Calculated properties

Ga$_{4}$AlIn$_{3}$Sb$_{8}$ (space group R3m) / HSE / calculated E$_{gap}$: 0.57 eV
TaAs$_{2}$ (space group C2/m) / MACE-MPA-0+D3(BJ) (machine-learned potential) / V/N: 17.6 Å3/atom
Al$_{6}$PAs$_{2}$Sb$_{3}$ (space group P3m1), neutral Sb vacancy (site 2 of 3), 48-atom simulation cell / GGA-PBE (remark: doubtful: the moment doesn't fit the electron count, so bands are partly filled on this k-mesh) / calculated gap between the highest occupied and lowest unoccupied levels: 0.000 eV
TiNiSi (space group P4/nmm) / LDA (remark: doubtful: it includes the strain energy of another functional's geometry) / enthalpy of formation: -0.84 eV/atom
MnZnAl$_{4}$Te$_{8}$ (space group P1), neutral Li in an interstitial position, 28 atoms per supercell, pure elements as reference / LDA (remark: doubtful: it includes the strain energy of another functional's geometry) / E$_{f}$: -0.86 eV
alpha-quartz SiO$_{2}$ (space group P3$_{1}$21), neutral native O interstitial, supercell size: 27 atoms, chemical potential limit: O-rich / PBEsol+D3 (remark: doubtful: it includes the strain energy of another functional's geometry) / E$_{f}$: 1.87 eV
Bi$_{3}$SbTe$_{6}$ (space group Cm), two-dimensional (2D) nanosheet, 3-layer-thick film / PBE+D3(BJ) / mean NN distance: 3.063 Å / vertical height h between the lowest and highest atoms: 27.76 Å / average interlayer distance d: 10.12 Å
TiIrO$_{4}$ (space group Cmmm), neutral Ir vacancy, 24 atoms per supercell, pure elements as reference / MACE-MPA-0 (machine-learned potential) / E$_{f}$: 2.11 eV
YAuSn (space group P63mc), (10-10) surface, 8.2 Å film / GGA-PBE / mean density of states in a window of roughly ±0.2 eV centred on E$_{F}$: 0.519 states/eV per atom
AlB2-type LuB2 (space group P6/mmm), (11-20) surface, 8.0 Å film / rev-vdW-DF2 (remark: doubtful: it includes the strain energy of another functional's geometry) / surface energy σ: 2.77 J m⁻²
Ga$_{8}$Se$_{5}$S$_{3}$ (space group P3m1) / LDA (remark: doubtful: it includes the strain energy of another functional's geometry) / enthalpy of formation: -0.60 eV/atom
GeSi$_{2}$C$_{2}$Sn (space group P3m1) / PET-OMat-S (machine-learned potential) / second-order elastic constant C$_{44}$: 51.99 GPa
ZrTiS$_{4}$ (space group P-3m1) / vdW-DF-C09 / calculated gap between the highest occupied and lowest unoccupied levels: 0.000 eV
TiGe$_{2}$O$_{6}$(001) slab (space group C2), 5.9 Å thick / GGA-PBEsol (remark: doubtful: it includes the strain energy of another functional's geometry) / surface energy σ: 1.57 J m⁻²
Si$_{8}$GeC$_{5}$Sn$_{2}$ (space group P3m1) / GFN1-xTB (tight binding) / V/N: 14.7 Å3/atom
CoCu (space group R-3m) / GGA-PBEsol / mean density of states in a window of roughly ±0.4 eV centred on E$_{F}$: 0.991 states/eV per atom / spin polarization near the Fermi level: -62.97 % / largest atomic spin magnetic moment: 1.566 Bohr magnetons